Relaxed structures from a DFT study of B on Si's site next to Cl on C's site in SiC (P63mc); 4H polytype, on the C site with 4 Si at 1.88 to 1.90 Å and the Si site with 4 C at 1.88 to 1.89 Å

They can include metastable forms, forms that only their symmetry keeps from distorting, and reference structures, such as a clean host or a free molecule. Many lattices were held, and may come from another functional. Learned potentials proposed many of the starting structures, and made any amorphous part.

A supercell with the defect (1 B, 79 C, 1 Cl and 79 Si atoms), relaxed in r2SCAN:
160
Lattice="-6.1558 10.6622 0 7.6948 -2.6655 -10.0772 -12.3116 -5.3311 0" pbc="T T T"
Si 0.05 -5.311 -10.061
Si 4.605 -2.653 -10.068
Si 1.549 -2.648 -10.065
Si -6.193 -0.035 -10.075
Si -3.07 -0.016 -10.076
Si -7.739 2.657 -10.075
Si -0.058 5.336 -10.067
Si 3.046 5.313 -10.075
Si 0.033 0.035 -10.038
Si -4.867 2.512 -9.985
Si 1.514 2.627 -10.039
B -3.082 5.792 -9.912
Si -0.95 2.316 -9.828
C -3.08 5.391 -8.313
C -6.152 -5.326 -8.192
C -3.075 -5.332 -8.193
C -7.684 -2.665 -8.189
C -4.612 -2.663 -8.192
C -1.541 -2.666 -8.191
C 1.543 -2.653 -8.179
C 4.62 -2.647 -8.183
C -9.237 0.006 -8.187
C -6.163 -0.003 -8.188
C -3.076 0.003 -8.192
C 0.009 -0.043 -8.152
C 3.079 0.009 -8.183
C -10.778 2.666 -8.192
C -7.704 2.666 -8.189
C -4.634 2.663 -8.182
C 1.586 2.686 -8.151
C -6.157 5.341 -8.187
C -0.002 5.332 -8.187
C -1.571 2.69 -8.13
Si -4.618 -6.221 -7.572
Si -3.073 -3.552 -7.57
Si -6.152 -3.549 -7.569
Si 0.001 -3.538 -7.556
Si -7.705 -0.894 -7.555
Si -4.616 -0.885 -7.565
Si 4.615 -0.88 -7.564
Si -9.244 1.776 -7.559
Si -3.077 1.777 -7.555
Si 0.024 1.77 -7.617
Si -7.691 4.445 -7.566
Si -4.599 4.48 -7.601
Si -1.566 4.474 -7.594
Si -3.078 7.129 -7.564
Si -0.008 7.11 -7.561
Si -1.53 -0.894 -7.549
Si 1.541 -0.891 -7.539
Si -6.183 1.766 -7.54
Si 3.091 1.787 -7.541
Si 1.543 4.443 -7.549
C -7.703 -6.223 -5.668
C -6.155 -3.552 -5.67
C -3.077 -3.553 -5.673
C -10.776 -0.883 -5.654
C -7.697 -0.888 -5.656
C -4.62 -0.879 -5.67
C -1.546 -0.884 -5.656
C -12.318 1.778 -5.668
C -9.236 1.778 -5.664
C -6.159 1.776 -5.658
C -3.083 1.773 -5.666
C 0.01 1.777 -5.672
C -10.772 4.441 -5.675
C -7.685 4.438 -5.675
C -4.607 4.449 -5.696
C -1.551 4.455 -5.684
C -6.162 7.115 -5.66
C -3.085 7.108 -5.668
C -9.222 -3.554 -5.643
C 1.544 -0.886 -5.647
Si -6.17 -5.34 -5.083
Si -4.615 -2.65 -5.078
Si -10.779 2.66 -5.051
Si -4.61 2.67 -5.052
Si -1.53 2.667 -5.063
Si -9.219 5.324 -5.08
Si -6.147 5.334 -5.05
Si -9.236 -5.329 -5.032
Si -7.689 -2.661 -5.027
Si -1.544 -2.655 -5.034
Si -9.238 0 -5.034
Si -6.158 -0.002 -5.03
Si -3.078 0.002 -5.032
Si 0 0.012 -5.042
Si -7.697 2.664 -5.037
Si 1.536 2.664 -5.041
Si -3.078 5.333 -5.045
Si -0.008 5.33 -5.047
Si -4.621 8 -5.034
Si -1.545 7.992 -5.047
C -4.617 -2.662 -3.177
C -12.316 -0.002 -3.154
C -13.86 2.662 -3.155
C -10.78 2.659 -3.161
C -7.693 2.664 -3.155
C -4.612 2.668 -3.17
C -1.538 2.665 -3.162
C -12.328 5.318 -3.175
C -9.223 5.318 -3.176
C -6.158 5.329 -3.162
C -3.084 5.33 -3.156
C -9.234 -5.334 -3.142
C -10.765 -2.664 -3.146
C -7.676 -2.66 -3.124
C -9.229 0.001 -3.146
C -6.149 -0.005 -3.141
C -3.085 -0.006 -3.14
C -0.003 -0.001 -3.149
C -7.712 8.005 -3.14
C -4.627 7.993 -3.145
Si -10.774 6.211 -2.809
Si -10.78 -4.442 -2.521
Si -7.707 -4.439 -2.524
Si -12.31 -1.782 -2.525
Si -9.227 -1.774 -2.511
Si -6.128 -1.773 -2.476
Si -3.101 -1.776 -2.479
Si -13.856 0.88 -2.523
Si -10.774 0.88 -2.521
Si -7.688 0.888 -2.503
Si -4.615 0.899 -2.515
Si -1.541 0.888 -2.523
Si -15.402 3.548 -2.517
Si -12.319 3.533 -2.536
Si -9.237 3.533 -2.524
Si -6.145 3.55 -2.524
Si -3.075 3.553 -2.526
Si -7.687 6.23 -2.521
Si -4.622 6.214 -2.507
Si -6.167 8.886 -2.513
C -9.251 3.489 -0.659
C -7.67 6.263 -0.655
C -10.787 -4.442 -0.626
C -12.301 -1.783 -0.628
C -9.202 -1.779 -0.62
C -6.037 -1.792 -0.56
C -13.851 0.873 -0.628
C -10.771 0.879 -0.626
C -7.676 0.885 -0.616
C -4.612 0.904 -0.621
C -1.545 0.885 -0.627
C -15.411 3.546 -0.623
C -12.333 3.521 -0.632
C -6.116 3.536 -0.649
C -3.065 3.554 -0.628
C -13.877 6.22 -0.623
Cl -10.775 6.225 -0.624
C -4.618 6.207 -0.617
C -9.359 8.869 -0.56
C -6.192 8.884 -0.621
Si -10.758 -2.664 -0.004
Si -12.307 -0.007 -0.004
Si -9.217 0.007 0
Si -0.015 -0.006 -0.002
Si -4.604 2.671 -0.002
Si -1.535 2.665 -0.004
Si -3.085 5.324 -0.001
